DFT results

Fe4CoAl [P4/mmm], (101) surface, 10.7 Å film by r2SCAN+rVV10 -> density of electronic states g(E) within roughly 0.2 eV on either side of the Fermi level 0.546 states/eV per atom, spin polarization around the Fermi energy -46.31 %, largest local magnetic moment (spin contribution) 3.157 Bohr magnetons